r²SCAN predicts that fluorine incorporated in place of oxygen in the amorphous InGaZnO4 network (at an O site originally bonded to In at 2.05 Å, In at 2.06 Å, In at 2.12 Å) (remark: a learned potential made the glass; not checked against measurements; one site in one model) has a Fermi level, counted upwards from the conduction band minimum, at which the ion takes two electrons and parts into a neutral O vacancy and a distant ion (charge +1) of 0.58 eV.